Simulation summary

With DFT (PBE), we obtain for the (001) surface of CrB-type strontium monosilicide (t_film = 6.1 Å) a surface energy of 0.71 J/m².

Calculations on the (10-10) surface of wurtzite zinc sulphide (t_film = 6.6 Å) with optB86b-vdW (remark: doubtful: it includes the strain energy of another functional's geometry) yield a surface energy of 0.58 J/m².

With PBE+D3, we obtain for the (010) surface of orthorhombic lanthanum borate (t_film = 7.6 Å) (remark: doubtful: it includes the strain energy of another functional's geometry) a surface energy of 1.64 J/m².

With PBE+rVV10L, we obtain for the (010) surface of TiHf2CN2 in Imm2 (t_film = 6.8 Å) (remark: doubtful: it includes the strain energy of another functional's geometry) a surface energy of 1.81 J/m².